## Mn3WO6 (space group R3)
r2SCAN+U results
spin-spiral twist rate q: 200 ° per nm
spin-spiral period: 18 Å
spin-spiral turn angle between the closest neighbors that turn, measured from collinear alignment: 74 degrees

## Cu2CdO4 (space group Fd-3m)
r2SCAN+U results
remark: with a gain too small to trust
spin-spiral twist rate q: 126 ° per nm
spin-spiral period: 29 Å
spin-spiral turn angle between the closest neighbors that turn, measured from collinear alignment: 27 degrees